Calculations on a neutral O vacancy (site 1 of 6) in HfTi2O6 (space group P1) (36-atom cell) with r2SCAN+rVV10 yield a cell spin magnetic moment of 2 Bohr magnetons and a largest local spin magnetic moment μ_spin of 0.468 Bohr magnetons.
With PBEsol+DMFT, we obtain for a neutral vanadium-on-Ru antisite in tetragonal VRu4Ge3 (space group #139) (32-atom simulation cell) a highest long-lived on-site d-electron moment in the paramagnetic (PM) phase of 0.606 Bohr magnetons and a maximum instantaneous local moment of a d shell of 1.866 Bohr magnetons.
With PBEsol, we obtain for the (010) facet of orthorhombic Na2AuCoO4 (space group #38) (film 9.0 angstroms in thickness) (remark: not the ground state) a net magnetic moment μ of 0.2 μB per atom.
With HSE06, we obtain for a Nb-on-W substitution (NbW) in tetragonal Y2WO6 (yttrium oxytungstate) (space group #136) (1 out of 4) (remark: doubtful: it includes the strain energy of another functional's geometry) a ΔE_sub of 0.4 eV.
With r2SCAN+rVV10, we obtain for monoclinic Ba4Sr2Ca3 (space group #12) a volume per atom of 54 Å³/atom.
With TASK, we obtain for a sheet of ZnSbI (space group Cmcm) (1 layer) an ionization potential (IP) of 4.9 eV.
Calculations on the (11-20) facet of rhombohedral Ta3Ru4Al (space group #166) (film 10.9 angstroms in thickness) with HSE06 (remark: doubtful: it includes the strain energy of another functional's geometry) yield a γ_surf of 2.3 J m-2.
With vdW-DF-C09, we obtain for the (110) surface of Co4Pt4Ni (space group I4/mmm) (11.2 Å film) an average DOS within approximately ±0.2 eV of the Fermi level of 1.270 states/eV per atom, a DOS spin polarization near EF of -61.37 % and a largest local spin magnetic moment μ_spin of 1.961 Bohr magnetons.
Calculations on a Si-on-Ga substitution (SiGa) in triclinic ordered In0.5Ga0.5BAs2 (space group #1) (1 out of 4) with HSE06 yield a computed largest gap near EF of 0.307 eV and a computed HOMO-LUMO gap of 0.000 eV.
With PBEsol, we obtain for a neutral interstitial Cu atom (Cu_i) in rhabdophane-type lanthanum orthophosphate (vs. pure elements, 36 atoms/cell) a defect formation enthalpy ΔHf of 3.5 eV.
With PBEsol, we obtain for the (110) facet of tetragonal Sc5Rh4Sn (space group #123) (film 8.9 angstroms in thickness) a γ_surf of 1.6 J m-2.
With PBEsol, we obtain for a neutral vacancy on the Al sublattice (v_Al) (next to 6 Al and 6 Hf) in trigonal Hf3VAl2C2 (space group #156) (32-atom simulation cell) an average outward relaxation of the first-neighbor shell around the defect of -0.006 Å and a displacement d_max of the most displaced host atom of 0.075 Å.
Calculations on a Sb-on-Bi substitution (SbBi) in monoclinic Bi2S3O12 (space group #15) (1 out of 4) with HSE06 yield a computed largest gap near EF of 5.649 eV and a computed HOMO-LUMO gap of 5.649 eV.
Calculations on tetragonal K3InBr4 (space group #139) with r²SCAN yield an average electron effective mass of 0.42 m_0.
Calculations on rhombohedral CdAl4As4S (space group #160) with LDA yield a computed largest gap near EF of 1.527 eV and a computed HOMO-LUMO gap of 1.527 eV.
Calculations on the (110) facet of tetragonal Y4HfN5 (space group #87) (film 16.0 angstroms in thickness) with r2SCAN+SOC yield an electron work function of 1.9 eV.